DFT results

When PbSi3CGe3 (space group Pmm2, No. 25) is calculated with LDA, the N(E) within ~0.2 eV of EF is 0.021 states/eV per atom.
When Nb2Cu (space group P2_1/m, No. 11) is calculated with OFR2, the N(E) within ~0.2 eV of EF is 0.825 states/eV per atom.
We ran HISS on ordered SrAuGe0.5Si0.5 (space group P4mm, No. 99) and found that its N(E) within ~0.2 eV of EF is 0.445 states/eV per atom.
When La2Ag3Al (space group Cm, No. 8) is calculated with r²SCAN, the N(E) within ~0.2 eV of EF is 0.700 states/eV per atom, the free-carrier plasma energy averaged over all directions is 2.827 eV and the orientation-averaged ρλ product is 24.05 10⁻¹⁶ Ω m².
We ran LDA (VWN) on WIrTiAl (space group F-43m) (on the lattice of NbIrTiAl) and found that its N(E) within ~0.2 eV of EF is 1.365 states/eV per atom, its Fermi-surface average of vF is 2.863 10⁵ m/s and its largest single-site spin moment (m_max) is 0.000 Bohr magnetons.
When ordered Mo0.625W0.375 (space group P4/mmm, No. 123) is calculated with HSE06, the N(E) within ~0.2 eV of EF is 0.384 states/eV per atom.
We ran WC on BaSrCuAg (space group F-43m, No. 216) (keeping the BaSrPdAg lattice) and found that its N(E) within ~0.2 eV of EF is 0.718 states/eV per atom and its Fermi-surface average of vF is 5.047 10⁵ m/s.
When TaTiSi2 (space group Pmn2_1, No. 31) is calculated with HISS, the N(E) within ~0.2 eV of EF is 0.365 states/eV per atom.
When LaTaAs (space group P4/nmm) (on the lattice of LaZrAs) is calculated with r²SCAN, the N(E) within ~0.2 eV of EF is 1.038 states/eV per atom, the free-carrier plasma energy averaged over all directions is 3.495 eV, the Drude plasma frequency for light polarized in the basal plane is 3.734 eV, the Drude plasma energy ħω_p along the c axis is 2.960 eV, the orientation-averaged ρλ product is 13.82 10⁻¹⁶ Ω m² and the ρλ perpendicular to the c-axis is 11.76 10⁻¹⁶ Ω m².
We ran r²SCAN on ZrCo2P2 (space group P-3m1, No. 164) (uniaxial [11-20] strain of +2%) and found that its N(E) within ~0.2 eV of EF is 0.808 states/eV per atom, its strain energy Es is 3.479 meV atom⁻¹ and its uniaxial stress σ (positive in tension) is 4.072 GPa.
When SrRu2GeAs (space group I4mm, No. 107) is calculated with optB86b-vdW, the N(E) within ~0.2 eV of EF is 0.525 states/eV per atom.
When LaCuAs2 (space group R-3m, No. 166) (keeping the LaIrAs2 lattice) is calculated with optB88-vdW, the N(E) within ~0.2 eV of EF is 0.896 states/eV per atom and the Fermi-surface average of vF is 4.600 10⁵ m/s.